First-principles data

| Crystal | Symmetry | System | Method | Remark | Surface energy σ [J/m2] |
|---|---|---|---|---|---|
| Ti4In2CN | P-3m1 | (0001) surface | r2SCAN | - | 1.99 |
| Ho5Tl2Ga | I4/mcm, No. 140 | (411) surface | r2SCAN | - | 1.14 |
| BaSrFe4O8 | P-31m | (10-13) surface | r2SCAN+U | may be polar | 1.13 |
| Rb4OI2 | I4/mmm | (100) surface | r2SCAN | - | 0.18 |